| formula | space group | case | theory | remark | result |
|---|---|---|---|---|---|
| Mn diffusion along the (10-12)[1-210] symmetric tilt grain boundary in hcp Ru | - | - | r2SCAN meta-GGA | this method missed its lab check | activation energy for migration of the Mn–vacancy pair on Ru sites along [1-210] 2.24 eV; activation energy for migration of the Mn–vacancy pair on Ru sites along [10-1-1] 2.61 eV; diffusion barrier of the Mn interstitial or interstitialcy along [1-210] 0.68 eV |
| transition state of the gas-phase protolysis Al(CH3CH(CH3)O)(CH3)2 + CH3C(O)OH → Al(CH3CH(CH3)O)(CH3C(O)O)(CH3) + CH4 | - | singlet PES | ωB97X-D3(BJ) | - | d(H–C) of the forming bond 1.47 Å; MBO(H···C) for the bond being formed 0.41 |
| phosphorus outdiffusion at the rhodium (100) surface | - | 1.7 P per nm², outward diffusion, most stable site at 2.15–4.3 Å depth to most stable site on the surface | r²SCAN+rVV10 on rescaled rev-vdW-DF2 geometries | not checked against measurements; a host atom moved far off its site; the saddle leads to a state with a displaced host atom | zero-point-exclusive overall barrier height 0.48 eV |
| α-cristobalite SiO2(101) with 4.9 single silanols per nm² | - | band of the bend of OH bonded to Si (mixed with the Si-O stretch of OH bonded to Si; the 4th highest in wavenumber of 4 such; one mode per cell) at the reacting site after the step O-H* + Si(nPr)(OMe)3 → O-Si(nPr)(OMe)2* + MeOH, 1.6 nm² cell | rev-vdW-DF2 | such values missed their lab check in r2SCAN+rVV10; the product may have lower forms | harmonic wavenumber 874 cm^-1 |
| β-phase Si3N4 (0001) surface with areal densities of 6.0 NH2/nm² and 6.0 NH/nm² | - | band of the bend of NH bonded to two Si (the higher in wavenumber of 2 such; 3 modes per cell) at the reacting site before the step N-H* + HfI4 → N-HfI3* + HI, cell covering 1.5 square nanometres | r²SCAN+rVV10 | not checked against measurements | absolute IR intensity A per cell (E-field perpendicular to the surface) 43 km/mol |
| low-density a-InGaZnO4 (ρ = 5.24 g/cm³) | - | O atom (neighbours Ga at 1.87 Å (which has 4 O), In at 2.03 Å (5 O), In at 2.19 Å (5 O); 2.39 Å from the defect) at an O vacancy (charge +2; the missing O was bonded to 1 In and 2 Zn; nearest metals Zn at 2.2 Å, In at 2.4 Å, Zn at 3.0 Å, Ga at 3.1 Å and Ga at 3.2 Å), broadened by 1 eV, energy scale aligned to the experimental peak of ZnO | r²SCAN with a full core hole | not checked against measurements; a learned potential made the glass | peak absorption cross section at the oxygen K edge (1st peak out of 2) 0.75 Mb; O K-edge XAS peak cross-section (peak 2 of 2) 0.81 Mb |
| hydroxylated hexagonal La2O3(0001), with 10.0 OH per nm² | - | Ta atom (in C6H18N3Ta; bonded to 3 N, and to 3 O of the surface) of the adsorbed product of the step O-H* + O-Ta(NMe2)4* → (O)2Ta(NMe2)3* + HNMe2 (earlier: Ta(NMe2)5 binds at O-H and loses NMe2 as HNMe2), coverage 0.83 per nm² | r²SCAN ΔSCF on r²SCAN+rVV10 geometries | its lab check passed, but had no case like this; one of several forms of this termination; the surface is metastable, as it has a lower form; its calibration, in a metal, may not carry over; the product may have lower forms; a little less sure, as it converged slowly; less sure for a transition metal in a compound | Ta 4f7/2 binding energy (referenced to the vacuum level of the adsorbate-free surface, calibrated to one measured line) 28.16 eV |
| cation–anion codoped Pca2₁ Hf0.5Zr0.5O2 (Al on 6.25% of cation sites, F on 3.12% of anion sites) | - | zero stress, single Hf15Zr15Al2O62F2 SQS, single domain, axis 1 ∥ long axis, axis 3 ∥ P (fluorite reference) | r²SCAN+rVV10 | not checked against measurements | stiffness matrix element C11 339 GPa; stiffness matrix element C22 390 GPa; stiffness matrix element C33 388 GPa; stiffness matrix element C23 131 GPa; stiffness matrix element C13 98 GPa; stiffness matrix element C12 130 GPa |
| monolayer boron phosphide on a polar monolayer of α-In2Se3-type Ga2S3 | - | 2×2 on √3×√3 cells, rotated by 30°, the polar layer strained to fit, the polar layer's dipole towards boron phosphide, which lies on its fourfold side | rev-vdW-DF2 | not checked against measurements | valence band offset (boron phosphide's edge minus the polar layer's) 0.374 eV; valence band edge of boron phosphide relative to the vacuum below the polar layer -6.717 eV; conduction band offset (boron phosphide's edge minus the polar layer's) -0.147 eV; conduction band edge of boron phosphide relative to the vacuum below the polar layer -5.808 eV |
| wurtzite gallium mononitride | - | Mn–Zn complex (Mn_Ga–Zn_Ga), charge -1, spin 2, about Cs symmetry, nucleus: N with 1 Mn at 1.89 Å, 2 Ga at 1.91 Å and 1 Zn at 2.09 Å, 1.89 Å from the atom with the most spin | PBEsol on HSE06 geometries | the sign means little, as η is near 1 | C_Q(¹⁴N) 0.78 MHz |
| near-interface Ge dangling-bond defect backed by one Ge and two Si at SiO2 on relaxed Si0.5Ge0.5(001) | - | 0.5 Å into the Si0.5Ge0.5 from interface 2, total charge +1, reaction: Ge-H + H in a bond of the channel → bare Ge + H2 | r2SCAN meta-GGA | one path at one site in one model; the reactants have a lower arrangement; the same calculation in HSE06 missed its lab check | initial-state energy relative to an isolated neutral dangling bond, gas-phase H2 and a hole at the valence-band maximum of Si0.5Ge0.5 -0.07 eV |
| amorphous In-Ga-Zn oxide (In:Ga:Zn = 3:2:1) | - | O atom (neighbours In at 2.06 Å (which has 6 O), In at 2.12 Å (5 O), In at 2.13 Å (6 O), In at 2.18 Å (6 O)), defect-free, quenched sample 1, 1 eV broadening, energy scale calibrated to ZnO's measured peak | LAK with a full core hole on r²SCAN geometries | such values missed their lab check; a learned potential made the glass | O K-edge absorption onset at a cross section of 0.25 Mb 531.87 eV; absorption-weighted mean photon energy ⟨E⟩ at the O K edge from 528 to 548 eV 538.70 eV; 1st peak energy in O K-XANES (of 2 peaks) 537.3 eV; O K-edge absorption peak energy (2nd of 2 peaks) 540.0 eV |
| niobium disilicide (NbSi2) | P6_222, No. 180 | Mg on the Si site | PBEsol on r²SCAN geometries | not checked against measurements | defect formation energy of dissolved Mg, chemical potentials fixed by bulk Mg and bulk Si 1.64 eV |
| a-In-W-O (In:W = 14:1) containing an H_i defect | - | averaged over sites | DD-PBE0 | a learned potential made the glass; not checked against measurements; leaves out levels buried in the valence band, so may be too shallow; some of its traps are shallow in r2SCAN, and may ionise in a larger cell | filled defect level E_d − E_CBM (Kohn-Sham), charge -1, as a hydroxyl beside two trapped electrons -1.16 eV |
| bare TiN(100) | - | surface Ti atom (bonded to 5 N, and to Si of the adsorbate; level with the adsorbate-free surface's top heavy atom) beside the adsorbed product of the step SiH3(NiPr2) → SiH3* + NiPr2*, coverage 0.86 per nm² | PBEsol ΔSCF on r²SCAN+rVV10 geometries | its lab check passed, but had no case like this; the product may have lower forms | Ti 2p3/2 chemical shift referenced to the substrate's own Ti 2p3/2 line 0.07 eV |
| ordered Hf0.5Zr0.5O2 | Pc, No. 7 | Al–W complex (Al_Zr–W_Hf), polar orthorhombic phase, Hf and Zr in alternate (001) planes, charge -3, spin 1, about C1 symmetry, nucleus: Zr with 7 O at 2.06 to 2.45 Å and 1 W at 2.77 Å, 2.77 Å from the atom with the most spin | HSE06 hybrid DFT | hardly checked against measurements for such a metal; the isotropic part lacks core polarization | ⁹¹Zr anisotropic hyperfine coupling constant b (A∥ = a + 2b) 1.79 MHz |
| monoclinic HfO2 | P21/c | C on O's site next to a vacancy of O, on the O site with 4 Hf neighbours at a mean 2.20 Å and the O site with 3 Hf neighbours at a mean 2.08 Å, net spin 0 μB at charge 0 and 1 μB at charge -1 | HSE06 + one-dimensional multiphonon theory | from an extrapolated curve; other routes probably dominate; such values missed their lab check badly, and real capture can be far faster | electron capture cross section by direct multiphonon emission at 300 K for the defect in charge state 0 3.7e-16 cm²; electron capture cross section by direct multiphonon emission at 150 K for the defect in charge state 0 5.3e-16 cm²; electron capture cross section by direct multiphonon emission at 450 K for the defect in charge state 0 2.8e-16 cm²; direct multiphonon rate coefficient for electron capture at T = 300 K into the defect with initial charge q = 0 3.4e-09 cm³/s; E_σ for electron capture near 300 K, initial charge state q = 0 -0.02 eV |
| reactant complex of the gas-phase abstraction Rh(Me-amd)(CO)2 + F → Rh(CH3NC(CH2)NCH3)(CO)2 + HF | - | doublet; Me-amd: N,N'-dimethylacetamidinate | ωB97X-D3(BJ) | - | C-H internuclear distance for the bond broken in going from reactants to products 1.10 Å; bond order (Mayer) of the C–H bond broken on going from reactants to products 0.93; separation of the fluorine and hydrogen atoms between which the reaction forms a bond 2.99 Å; Mayer bond order of the F–H bond formed in the reaction 0.00 |
| amorphous In-Ga mixed oxide with a molar In-to-Ga ratio of 1:1 | - | In atom (neighbours O at 2.09, 2.10, 2.14, 2.21 and 2.30 Å; nearest metal Ga at 3.13 Å; 2.06 Å from the defect) at an O vacancy (charge +1; the missing O was bonded to 1 In and 2 Ga; nearest metals Ga at 1.6 Å, In at 2.1 Å, Ga at 2.8 Å, In at 3.4 Å and Ga at 3.5 Å) | r2SCAN meta-GGA | a learned potential made the glass | integrated s spin density within the atom's PAW sphere 0.029 electrons; p spin population ρ_p inside the atom's PAW sphere 0.028 electrons; spin-up minus spin-down d occupation in the atom's PAW sphere 0.013 electrons |
| ordered Ga0.25Al0.75P | P-43m, No. 215 | Re on the Ga site, alloy with ordered site occupancies | r²SCAN with HSE06 band edges | spin-orbit coupling matters here, and is left out; less sure for a partly filled d or f shell | charge-state transition level (+2/+1) referenced to the VBM 0.39 eV; charge-state transition level (+2/+1) under the CBM 1.91 eV; charge-state transition level (+1/0) referenced to the VBM 0.94 eV; charge-state transition level (+1/0) under the CBM 1.37 eV; charge-state transition level (0/-1) referenced to the VBM 2.16 eV; charge-state transition level (0/-1) under the CBM 0.14 eV |
| SiOₓ glass (x = 1.75, simulated as Si40O70) | - | reaction Si-Si + HBr → Si-Br + H-Si of one molecule with one Si-Si bond, minimum encountered when sampling such bonds | PBE0-D3(BJ) on r²SCAN+rVV10 geometries | the same calculation in r2SCAN+rVV10 missed its lab check on reaction energies; the glass is a bond-switching model | net reaction energy E_rxn (reference: molecule in vacuum and empty glass matrix, negative values favorable) -0.87 eV |
| (100)-oriented AgCl surface | - | reaction AgBr* → Ag vacancy + AgBr(g) at a top Ag atom (originally bonded to 4 Cl), simulation cell with a 1.81 nm² cross-section parallel to the surface | rev-vdW-DF2//r²SCAN+rVV10 | not checked against measurements; the whole slab distorted, so it may not be the real surface | ΔE_des of the etch product 2.38 eV |
| monoclinic zirconium(IV) oxide | P2_1/c, No. 14 | Ga on the Zr site, charge +2, spin 3/2, about C1 symmetry, nucleus: O with 1 Ga at 2.17 Å and 2 Zr at 2.29 to 2.36 Å, with the most spin | r²SCAN on HSE06 geometries | a lower, rearranged state exists; in a test radical the isotropic part was over 25% off the all-electron value | Fermi contact hyperfine coupling a_iso of ¹⁷O -34.0 MHz; electron–nuclear dipolar coupling constant T for ¹⁷O (A∥ = A_iso + 2T) -39.0 MHz |
| molybdenum mononitride (MoN) | Pnma, No. 62 | In_i diffusion, b < c < a | optB86b-vdW on r²SCAN geometries | not checked against measurements; the perfect host can distort, which makes this less sure | migration energy along [010] 2.88 eV; upper bound on the migration barrier for three-dimensional diffusion 3.02 eV; formation energy of the highest transition state for In migration, referenced to bulk In 13.82 eV; energy cost of the true interstitial over the most stable form, where it replaces a host atom on its site 2.66 eV; E_m for the direct interstitial mechanism, solute never residing on a host site 0.85 eV |